| Crystal | Symmetry | Case | Functional | Remark | Highest Γ-point phonon frequency [1/cm] |
|---|---|---|---|---|---|
| Pt2IBr3 | P1 | -1% biaxial strain in the (001) plane | r2SCAN | without LO-TO splitting | 237 |
| BaLi4P2 | R-3m | - | PBEsol | without LO-TO splitting | 433 |
| ZnPt2Au | I-4m2 | -2% isotropic strain within the (001) plane | PBEsol | without LO-TO splitting | 182 |
| TiZrAs | I4/mmm | 5 GPa | PBEsol | without LO-TO splitting | 368 |
| L12 Ni3Ge | Pm-3m | -4.5% biaxial strain in the (111) plane, other dimensions held | HSE06 | without LO-TO splitting | 377 |
| AlGaZnSc | Pmmm | - | SevenNet-l3i5 (machine-learned potential) | without LO-TO splitting | 274 |
| AlMg2Li3Y3La3 | Imm2 | lattice fixed to that of La3Y3Zn3Mg2Al | r2SCAN | without LO-TO splitting | 310 |
| CoCuGa2 | I-4m2 | - | PBEsol | without LO-TO splitting | 238 |
| NiYSi2 | Amm2 | - | HSE06 | without LO-TO splitting | 543 |
| Au3Pt | C2/m | -2.4% isotropic strain within the (001) plane | r2SCAN | without LO-TO splitting | 172 |
| NiFeTiSi2 | I-4m2 | - | PBEsol | without LO-TO splitting | 556 |
| La2MgZnN | P4/mmm | - | r2SCAN | without LO-TO splitting | 519 |
| ordered Mg0.2Hg0.4Zn0.4O | R3m | - | SevenNet-l3i5 (machine-learned potential) | without LO-TO splitting | 543 |
| GaZnMg | P6_3/mmc | - | PET-OMat-S (machine-learned potential) | without LO-TO splitting | 249 |
| CdIr2Sn2 | P-3m1 | +3% biaxial strain in the (0001) plane, other dimensions held | HISS | without LO-TO splitting | 194 |
| PtRhMo2 | Pmmm | - | PET-OMAD-S (machine-learned potential) | without LO-TO splitting | 219 |
| alpha-krypton difluoride | I4/mmm | 6 GPa | r2SCAN+D3(BJ) | without LO-TO splitting | 506 |
| AlLaBr6 | Fm-3m | - | PBEsol+SOC | without LO-TO splitting | 266 |
| CoVGe | P6_3/mmc | -0.8% isotropic strain within the (0001) plane | PET-OMAD-S (machine-learned potential) | without LO-TO splitting | 313 |
| BiIn2SbSe4 | P2/m | +1.6% (001) biaxial strain, out-of-plane dimension fixed | PET-OMAD-S (machine-learned potential) | without LO-TO splitting | 151 |
| ordered Nb2CSe0.5S0.5Te | Cm | +1.5% (100) biaxial strain, out-of-plane dimension fixed | rVV10 | without LO-TO splitting | 538 |
| FeB-type titanium monosilicide | - | +1% (001) biaxial strain, out-of-plane dimension fixed | PBEsol | without LO-TO splitting | 447 |
| CuNi2Ru | P-6m2 | +0.5% isotropic strain within the (11-20) plane | r2SCAN | without LO-TO splitting | 276 |
| B2 NiMn | Pm-3m | +4.5% uniaxial strain along [001], other dimensions held | r2SCAN | doubtful; without LO-TO splitting | 243 |
| ordered Cd0.8Hg0.2S0.2Se0.8 | R3m | +1.6% (0001) biaxial strain, out-of-plane dimension fixed | PET-MAD-S 1.6 (machine-learned potential) | without LO-TO splitting | 260 |
| ordered BeZnS0.5Te1.5 | Pm | - | PET-OMat-S (machine-learned potential) | without LO-TO splitting | 507 |
| ordered Sr2Se0.5S2.5 | Cm | - | PBEsol | without LO-TO splitting | 385 |
| BiScSb2Se2Te4 | Pm | +0.5% isotropic strain within the (010) plane | PET-MAD-S 1.6+D3(BJ) (machine-learned potential) | without LO-TO splitting | 227 |
| B-tantala | - | -1.5% isotropic strain within the (001) plane | r2SCAN | without LO-TO splitting | 967 |
| Mg2BN2I | C2/c | - | HSE06 | without LO-TO splitting | 1726 |
| PdCu4Sn | F-43m | - | PET-OMat-S (machine-learned potential) | without LO-TO splitting | 321 |
| HfCu3S4 | I-42m | - | PET-MAD-S 1.6 (machine-learned potential) | without LO-TO splitting | 371 |